First-principles data

Crystal & Symmetry & System & Functional & Remark & Result \\
\hline
BaUO$_4$ (barium uranium oxide) & Pbcm, No. 57 & F$_\text{i}^{0}$, periodic cell with 24 atoms & DD-RSH-CAM & - & calculated energy gap between occupied and unoccupied states 3.963 eV; total magnetic moment per cell 1 μB; largest local magnetic moment (spin contribution) 0.821 μB \\
InGaAlSb3 & P3m1 & neutral In vacancy (site 2 of 2), 36-atom cell & r2SCAN+D3(BJ)-ATM & doubtful: the moment doesn't fit the electron count, so bands are partly filled on this k-mesh & calculated energy gap between occupied and unoccupied states 0.000 eV \\
AgCuInGaTe4 & I-4 & - & LDA & - & calculated energy gap between occupied and unoccupied states 0.125 eV \\
MgCd5ZnTe7 & R3m & Cl substituting for Te (site 5 of 7), 1 in 21 & HSE & - & calculated energy gap between occupied and unoccupied states 0.000 eV \\